Simulation summary

We ran PET-OMat-S (machine-learned potential) on In4NSb3 (I222) and found that its average volume per atom is 25 Å^3/atom.

When Ba3As2Bi (P-62m) is calculated with PET-OMat-S+D3(BJ) (machine-learned potential), the formation enthalpy is -0.9 eV/atom.

We ran HSE06@PBE on 4H-zinc sulfide (under uniaxial strain of +1% in the [0001] direction) and found that its theoretical bandgap energy is 3.4 eV. Experimentally, unstrained ZnS (4H, P63mc) has a band gap of 3.85 eV.

We ran RPA@PBEsol on Co3V (I4/mmm) (remark: doubtful: it includes the strain energy of another functional's geometry) and found that its formation enthalpy is 0.0 eV/atom.

We ran SevenNet-0+D3(BJ) (machine-learned potential) on Cu2ScLuO2Se2 (P4mm) (under uniaxial strain of -4.5% in the [110] direction) and found that its average volume per atom is 15 Å^3/atom.

When hexagonal La2O2S (P-3m1) (+3% biaxial strain in the (0001) plane) is calculated with LDA, the lowest optical phonon frequency at Γ (imaginary shown as negative) is 107.8 cm-1.

When ZnNa2Br4 (Cmmm) ((001) in-plane biaxial strain of +1%) is calculated with HSE06, the theoretical bandgap energy is 4.5 eV.

We ran PBEsol on Mo4Cr2Ta3 (P-3m1) (uniaxial [1-100] strain of +2.25%, laterally clamped) and found that its DOS within ~0.2 eV of E_F is 0.589 states/eV per atom, its strain energy is 8.350 meV atom⁻¹ and its σ (uniaxial, tension positive) is 7.606 GPa.

We ran rVV10 on C3H20N4O10 (Fmm2) (remark: doubtful) and found that its harmonic mean of the directional hole effective masses is 6.424 m0.

We ran rVV10 on C8H6BrN3O2 (P-1) (+2.4% biaxial strain in the (001) plane) and found that its theoretical bandgap energy is 2.6 eV.

We ran TM on platinum monobismuthide (P6_3/mmc) (at the lattice parameters of PtSb) and found that its DOS within ~0.2 eV of E_F is 0.441 states/eV per atom.

We ran SevenNet-l3i5 (machine-learned potential) on GaInSrO4 (Imma) and found that its formation enthalpy is -2.0 eV/atom.